DFT results

Calculations on hexagonal CuLu₃SiSe₇ in P6₃, hexagonal (keeping the La₃CuSiSe₇ lattice) with r2SCAN meta-GGA yield a hole mass (harmonic mean over directions) of 1.079 m_e.